Computed values

crystal, case, theory, remark, result
substitutional molybdenum impurity on a host site 2.2 Å below the stepped (211) face of iridium, -, rev-vdW-DF2, this method missed its lab check on pure metals, "E_sub (Mo replacing Ir, solid Mo and Ir as references) -1.40 eV; E_segr from a like site at 4.6 Å depth to this site (negative if exothermic) -0.29 eV"
Al_Ru in Ru(10-10) (site depth 0.7 Å), -, r2SCAN+rVV10 on rescaled rev-vdW-DF2 geometries, the same calculation in rev-vdW-DF2 missed its lab check on pure metals, "E_sub (Al replacing Ru, solid Al and Ru as references) -1.66 eV; E_segr from a like site at 4.6 Å depth to this site (negative if exothermic) -1.00 eV"
Al in place of one Cu atom 1.8 Å below the Cu(100) surface, -, BEEF-vdW on rescaled rev-vdW-DF2 geometries, the same calculation in rev-vdW-DF2 missed its lab check on pure metals, "E_sub (Al replacing Cu, solid Al and Cu as references) -0.60 eV; E_segr from a like site at 5.4 Å depth to this site (negative if exothermic) 0.09 eV"
Si in place of one Pt atom 1.0 Å below the Si-terminated PtSi(011) surface, "axes b < a < c, Si relaxes off the site", r2SCAN+rVV10 on rescaled rev-vdW-DF2 geometries, the same calculation in rev-vdW-DF2 missed its lab check on pure metals, "E_sub (Si replacing Pt, solid Si and Pt as references) 2.33 eV; E_segr from a like site at 4.0 Å depth to this site (negative if exothermic) -0.78 eV"